First-principles data

tetragonal Nb$_4$TaMo$_3$ (P4/mmm, No. 123) / WC / density of states within about 0.2 eV of the Fermi level 0.852 states/eV per atom